[DFT-HSE06] cubic diamond (carbon), B_i defect, μ_tot(q = -1) = 0 μB, μ_tot(q = -2) = 1 μB, q = -1 in a metastable atomic configuration (remark: the same atoms are lower as another defect; such values missed their lab check): relaxation energy (charge -1, from the geometry of charge -2) = 0.26 eV, Huang Rhys factor (charge -1, from the geometry of charge -2) = 4.5, effective phonon energy (charge -1, along the -1/-2 configuration coordinate) = 57 meV, relaxation energy (charge -2, from the geometry of charge -1) = 0.32 eV, Huang Rhys factor (charge -2, from the geometry of charge -1) = 4.5, effective phonon energy (charge -2, along the -1/-2 configuration coordinate) = 70 meV
[HISS] silicon-I, (C_Si + C_Si) complex, spin-polarized, total moment 1 μB at charge state -1 and 0 μB at charge state -2 (remark: the pair isn't bound at some charges; such values missed their lab check): relaxation energy (charge -1, from the geometry of charge -2) = 0.16 eV, Huang Rhys factor (charge -1, from the geometry of charge -2) = 4.3, effective phonon energy (charge -1, along the -1/-2 configuration coordinate) = 38 meV, relaxation energy (charge -2, from the geometry of charge -1) = 0.18 eV, Huang Rhys factor (charge -2, from the geometry of charge -1) = 4.2, effective phonon energy (charge -2, along the -1/-2 configuration coordinate) = 41 meV
[DFT-r2SCAN] monoclinic zirconia (No. 14), Tc_Zr defect, spin-polarized, total moment 1 μB at charge state +2 and 2 μB at charge state +1 (remark: such values missed their lab check): relaxation energy (charge +2, from the geometry of charge +1) = 0.78 eV, Huang Rhys factor (charge +2, from the geometry of charge +1) = 17, effective phonon energy (charge +2, along the +2/+1 configuration coordinate) = 38 meV, relaxation energy (charge +1, from the geometry of charge +2) = 0.87 eV, Huang Rhys factor (charge +1, from the geometry of charge +2) = 19, effective phonon energy (charge +1, along the +2/+1 configuration coordinate) = 39 meV
[DFT-r2SCAN] baddeleyite-type hafnium oxide, (Sn_Hf + C_O) complex, O site with Hf coordination number 3 and average bond distance 2.08 Å, supercell moment 1 μB for charge +1, 2 μB for charge 0 (remark: one charge is never the lowest (negative U); the spin is unsure; from an extrapolated curve; such values missed their lab check): relaxation energy (charge 0, from the geometry of charge +1) = 3.93 eV
[DD-r²SCAN] wurtzite aluminum nitride (No. 186), As_N defect, spin-polarized, total moment 1 μB at charge state +3 and 2 μB at charge state +2 (remark: the spin is unsure; such values missed their lab check): relaxation energy (charge +3, from the geometry of charge +2) = 1.12 eV, relaxation energy (charge +2, from the geometry of charge +3) = 2.78 eV
[DFT-HSE06] diamond-cubic Ge (Fd-3m), vacancy of Ge next to interstitial O, net spin 0 μB at charge 0 and 1 μB at charge -1 (remark: such values missed their lab check): relaxation energy (charge 0, from the geometry of charge -1) = 0.11 eV, Huang Rhys factor (charge 0, from the geometry of charge -1) = 9.9, effective phonon energy (charge 0, along the 0/-1 configuration coordinate) = 11 meV, relaxation energy (charge -1, from the geometry of charge 0) = 0.11 eV, Huang Rhys factor (charge -1, from the geometry of charge 0) = 10, effective phonon energy (charge -1, along the 0/-1 configuration coordinate) = 11 meV
[DFT-HSE06] 4H-silicon carbide, (Mg_Si + C_Si) complex, Si_h–Si_k site pair, M(q = +1) = 3 μ_B, M(q = 0) = 2 μ_B (remark: the spin is unsure; such values missed their lab check): relaxation energy (charge +1, from the geometry of charge 0) = 0.31 eV, Huang Rhys factor (charge +1, from the geometry of charge 0) = 5.1, effective phonon energy (charge +1, along the +1/0 configuration coordinate) = 51 meV, relaxation energy (charge 0, from the geometry of charge +1) = 0.34 eV, Huang Rhys factor (charge 0, from the geometry of charge +1) = 5.0, effective phonon energy (charge 0, along the +1/0 configuration coordinate) = 58 meV
[HISS] hexagonal gallium nitride, (Va_Ga + Be_Ga) complex, spin-polarized, total moment 2 μB at charge state 0 and 3 μB at charge state -1 (remark: the same atoms are lower as another defect; may be a broken-symmetry spin state; the spin is unsure; such values missed their lab check): relaxation energy (charge 0, from the geometry of charge -1) = 0.72 eV, Huang Rhys factor (charge 0, from the geometry of charge -1) = 18, effective phonon energy (charge 0, along the 0/-1 configuration coordinate) = 35 meV, relaxation energy (charge -1, from the geometry of charge 0) = 0.68 eV, Huang Rhys factor (charge -1, from the geometry of charge 0) = 16, effective phonon energy (charge -1, along the 0/-1 configuration coordinate) = 36 meV
[DFT-r2SCAN] ordered Hf0.5Zr0.5O2 (No. 7), S_O defect, at an O site coordinated by 2 Hf and 1 Zr (mean distance 2.11 Å), magnetic moment 0 μB in charge state +4 and 1 μB in charge state +3, metastable configuration in charge state +4 (remark: it has rearranged away from the named sites; one charge is never the lowest (negative U); from an extrapolated curve; such values missed their lab check): relaxation energy (charge +4, from the geometry of charge +3) = 1.92 eV, Huang Rhys factor (charge +4, from the geometry of charge +3) = 39
[DFT-HSE06] alpha-alumina, C_O defect, spin-polarized, total moment 0 μB at charge state +4 and 1 μB at charge state +3 (remark: it has rearranged away from the named sites; the same atoms are lower as another defect; an unsure charge correction; such values missed their lab check): relaxation energy (charge +4, from the geometry of charge +3) = 1.68 eV, Huang Rhys factor (charge +4, from the geometry of charge +3) = 27, effective phonon energy (charge +4, along the +4/+3 configuration coordinate) = 56 meV, relaxation energy (charge +3, from the geometry of charge +4) = 1.93 eV, Huang Rhys factor (charge +3, from the geometry of charge +4) = 29, effective phonon energy (charge +3, along the +4/+3 configuration coordinate) = 61 meV
[DFT-r2SCAN] rhombohedral LaAlO3 (R-3c), vanadium (V, which isn't a vacancy) on Al's site, net spin 1 μB at charge +1 and 2 μB at charge 0 (remark: such values missed their lab check): relaxation energy (charge +1, from the geometry of charge 0) = 0.89 eV, Huang Rhys factor (charge +1, from the geometry of charge 0) = 24, effective phonon energy (charge +1, along the +1/0 configuration coordinate) = 29 meV, relaxation energy (charge 0, from the geometry of charge +1) = 0.93 eV, Huang Rhys factor (charge 0, from the geometry of charge +1) = 24, effective phonon energy (charge 0, along the +1/0 configuration coordinate) = 30 meV
[DD-r²SCAN] bixbyite indium oxide (No. 206), (Va_In + Zn_In) complex, 6-fold O-coordinated In site (mean distance 2.18 Å) and 6-fold O-coordinated In site (mean distance 2.19 Å), total magnetic moment 0 μB for q = -2 and 1 μB for q = -3, metastable configuration for q = -2 (remark: one charge is never the lowest (negative U); a lower electronic state was found; the pair isn't bound at some charges; from an extrapolated curve; such values missed their lab check): relaxation energy (charge -3, from the geometry of charge -2) = 4.23 eV
[HISS] BN (F-43m), C on N's site, net spin 1 μB at charge 0 and 0 μB at charge -1 (remark: such values missed their lab check): relaxation energy (charge 0, from the geometry of charge -1) = 0.85 eV, Huang Rhys factor (charge 0, from the geometry of charge -1) = 7.2, effective phonon energy (charge 0, along the 0/-1 configuration coordinate) = 112 meV, relaxation energy (charge -1, from the geometry of charge 0) = 1.13 eV, Huang Rhys factor (charge -1, from the geometry of charge 0) = 7.7, effective phonon energy (charge -1, along the 0/-1 configuration coordinate) = 145 meV
[DFT-r2SCAN] hexagonal lanthanum oxide (No. 164), Co_La defect, spin-polarized, total moment 2 μB at charge state -2 and 1 μB at charge state -3 (remark: it has rearranged away from the named sites; from an extrapolated curve; such values missed their lab check): relaxation energy (charge -3, from the geometry of charge -2) = 0.91 eV, Huang Rhys factor (charge -3, from the geometry of charge -2) = 29
[DFT-r2SCAN] β-Si3N4 (P63/m), P on Si's site next to interstitial O, net spin 1 μB at charge -2 and 0 μB at charge -3, in a metastable form at charge -2 (remark: it has rearranged away from the named sites; one charge is never the lowest (negative U); such values missed their lab check): relaxation energy (charge -2, from the geometry of charge -3) = 0.99 eV, Huang Rhys factor (charge -2, from the geometry of charge -3) = 17, effective phonon energy (charge -2, along the -2/-3 configuration coordinate) = 51 meV, relaxation energy (charge -3, from the geometry of charge -2) = 1.33 eV, Huang Rhys factor (charge -3, from the geometry of charge -2) = 22, effective phonon energy (charge -3, along the -2/-3 configuration coordinate) = 55 meV
[HISS] rutile SnO2 (P42/mnm), vacancy of Sn, net spin 2 μB at charge -2 and 1 μB at charge -3 (remark: one charge is never the lowest (negative U); such values missed their lab check): relaxation energy (charge -2, from the geometry of charge -3) = 1.40 eV, Huang Rhys factor (charge -2, from the geometry of charge -3) = 40, effective phonon energy (charge -2, along the -2/-3 configuration coordinate) = 31 meV, relaxation energy (charge -3, from the geometry of charge -2) = 1.47 eV, Huang Rhys factor (charge -3, from the geometry of charge -2) = 38, effective phonon energy (charge -3, along the -2/-3 configuration coordinate) = 35 meV
[DFT-r2SCAN] zinc-blende indium phosphide, Mn_In defect, spin-polarized, total moment 4 μB at charge state 0 and 5 μB at charge state -1 (remark: depends on the cell's size; such values missed their lab check): relaxation energy (charge 0, from the geometry of charge -1) = 0.06 eV, Huang Rhys factor (charge 0, from the geometry of charge -1) = 3.5, effective phonon energy (charge 0, along the 0/-1 configuration coordinate) = 13 meV, relaxation energy (charge -1, from the geometry of charge 0) = 0.08 eV, Huang Rhys factor (charge -1, from the geometry of charge 0) = 4.0, effective phonon energy (charge -1, along the 0/-1 configuration coordinate) = 15 meV
[DFT-HSE06] rutile TiO2 (P42/mnm), Mo on Ti's site, net spin 1 μB at charge +1 and 2 μB at charge 0 (remark: depends on the cell's size; such values missed their lab check): relaxation energy (charge +1, from the geometry of charge 0) = 0.92 eV, Huang Rhys factor (charge +1, from the geometry of charge 0) = 28, effective phonon energy (charge +1, along the +1/0 configuration coordinate) = 26 meV, relaxation energy (charge 0, from the geometry of charge +1) = 0.87 eV, Huang Rhys factor (charge 0, from the geometry of charge +1) = 30, effective phonon energy (charge 0, along the +1/0 configuration coordinate) = 22 meV
[DFT-r2SCAN] tetragonal germanium dioxide, Au_Ge defect, μ_tot(q = +1) = 0 μB, μ_tot(q = 0) = 1 μB, q = 0 in a metastable atomic configuration (remark: such values missed their lab check): relaxation energy (charge +1, from the geometry of charge 0) = 0.99 eV, Huang Rhys factor (charge +1, from the geometry of charge 0) = 15, effective phonon energy (charge +1, along the +1/0 configuration coordinate) = 60 meV, relaxation energy (charge 0, from the geometry of charge +1) = 0.99 eV, Huang Rhys factor (charge 0, from the geometry of charge +1) = 15, effective phonon energy (charge 0, along the +1/0 configuration coordinate) = 57 meV
[DFT-r2SCAN] beta-Ga2O3 (C2/m), S on O's site, on the O site with 3 Ga neighbours at a mean 1.91 Å, net spin 0 μB at charge +2 and 1 μB at charge +1 (remark: one charge is never the lowest (negative U); from an extrapolated curve; such values missed their lab check): relaxation energy (charge +2, from the geometry of charge +1) = 1.99 eV, relaxation energy (charge +1, from the geometry of charge +2) = 2.49 eV